LDA run on potassium-substituted perovskite SrZrO3 with 1 O vacancy, 2 K for Sr per 8 formula units, lowest-energy configuration found, zero stress, space group Pm, pseudocubic axes with a ≤ b ≤ c (remark: the same calculation in r2SCAN+rVV10 missed its lab check; the cell is polar, so this may be a frozen ferroelectric's response) finished: soft-mode wavenumber along a = 64 1/cm, soft-mode frequency along the b axis = 80 1/cm, c-axis soft-mode frequency = 220 1/cm, ratio of the soft-mode dielectric strength to the ionic permittivity along a = 0.10, ratio of the soft-mode dielectric strength to the ionic permittivity along b = 0.11, ratio of the soft-mode dielectric strength to the ionic permittivity along c = 0.29
r2SCAN+rVV10 run on coherent, periodic (001) multilayer of perovskite-phase SrTiO3 and CaTiO3, alternating 1 and 3 cation layers, stress-free, SG Pmc2₁ (No. 26), pseudocubic a ≤ b (remark: this method missed its lab check; omits the quantum motion that keeps real SrTiO3 non-polar) finished: soft-mode wavenumber along a = 74 1/cm, soft-mode frequency along the b axis = 74 1/cm, c-axis soft-mode frequency = 83 1/cm, ratio of the soft-mode dielectric strength to the ionic permittivity along a = 0.22, ratio of the soft-mode dielectric strength to the ionic permittivity along b = 0.22, ratio of the soft-mode dielectric strength to the ionic permittivity along c = 0.94
LDA run on perovskite BaZrO3 with 1 Al substituting for Zr and 1 H interstitial per 8 formula units, lowest-energy configuration found, zero stress, space group P1, pseudocubic axes with a ≤ b ≤ c (remark: the same calculation in r2SCAN+rVV10 missed its lab check; functionals disagree on whether it's polar; the cell is polar, so this may be a frozen ferroelectric's response) finished: soft-mode wavenumber along a = 119 1/cm, soft-mode frequency along the b axis = 138 1/cm, c-axis soft-mode frequency = 111 1/cm, ratio of the soft-mode dielectric strength to the ionic permittivity along a = 0.22, ratio of the soft-mode dielectric strength to the ionic permittivity along b = 0.11, ratio of the soft-mode dielectric strength to the ionic permittivity along c = 0.11
GGA-PBEsol run on perovskite-structured NaTaO3, (110) film at +2% biaxial strain, space group Pna21, pseudocubic axes a ≤ b (remark: the same calculation in r2SCAN+rVV10 missed its lab check; functionals disagree on how polar it is; the cell is polar, so this may be a frozen ferroelectric's response; r2SCAN+rVV10 missed a lab check of how strain shifts anatase's soft mode; the soft mode is very sensitive to the pseudopotentials) finished: soft-mode wavenumber along a = 79 1/cm, soft-mode frequency along the b axis = 79 1/cm, c-axis soft-mode frequency = 69 1/cm, ratio of the soft-mode dielectric strength to the ionic permittivity along a = 0.54, ratio of the soft-mode dielectric strength to the ionic permittivity along b = 0.54, ratio of the soft-mode dielectric strength to the ionic permittivity along c = 0.57
LDA run on perovskite BaTiO3 with 4 K on the Ba site and 4 Ta on the Ti site in 8 formula units, disorder modeled by one SQS, zero external stress, Cc space group, a ≤ b ≤ c in pseudocubic notation (remark: the same calculation in r2SCAN+rVV10 missed its lab check; the cell is polar, so this may be a frozen ferroelectric's response) finished: soft-mode wavenumber along a = 76 1/cm, soft-mode frequency along the b axis = 139 1/cm, c-axis soft-mode frequency = 139 1/cm, ratio of the soft-mode dielectric strength to the ionic permittivity along a = 0.12, ratio of the soft-mode dielectric strength to the ionic permittivity along b = 0.10, ratio of the soft-mode dielectric strength to the ionic permittivity along c = 0.10
GGA-PBEsol run on perovskite GdScO3, (111) film at +2% biaxial strain, space group P21/c, pseudocubic axes a ≤ b ≤ c (remark: the same calculation in r2SCAN+rVV10 missed its lab check; r2SCAN+rVV10 missed a lab check of how strain shifts anatase's soft mode) finished: soft-mode wavenumber along a = 167 1/cm, soft-mode frequency along the b axis = 167 1/cm, c-axis soft-mode frequency = 130 1/cm, ratio of the soft-mode dielectric strength to the ionic permittivity along a = 0.22, ratio of the soft-mode dielectric strength to the ionic permittivity along b = 0.22, ratio of the soft-mode dielectric strength to the ionic permittivity along c = 0.54
LDA run on coherent, periodic (110) multilayer of perovskite-phase BaTiO3 and BaZrO3, 3 and 1 cation planes in turn, stress-free, space group Pmm2, pseudocubic axes a ≤ b (remark: the same calculation in r2SCAN+rVV10 missed its lab check; the cell is polar, so this may be a frozen ferroelectric's response) finished: soft-mode wavenumber along a = 123 1/cm, soft-mode frequency along the b axis = 123 1/cm, c-axis soft-mode frequency = 150 1/cm, ratio of the soft-mode dielectric strength to the ionic permittivity along a = 0.51, ratio of the soft-mode dielectric strength to the ionic permittivity along b = 0.51, ratio of the soft-mode dielectric strength to the ionic permittivity along c = 0.30
GGA-PBEsol run on perovskite BaZrO3 supercell of 8 formula units with 1 Zr replaced by Mg and another 2 by Nb, lowest-energy configuration found, zero stress, space group P4/m, pseudocubic axes with a ≤ b ≤ c (remark: the same calculation in r2SCAN+rVV10 missed its lab check) finished: soft-mode wavenumber along a = 77 1/cm, soft-mode frequency along the b axis = 77 1/cm, c-axis soft-mode frequency = 103 1/cm, ratio of the soft-mode dielectric strength to the ionic permittivity along a = 0.16, ratio of the soft-mode dielectric strength to the ionic permittivity along b = 0.16, ratio of the soft-mode dielectric strength to the ionic permittivity along c = 0.49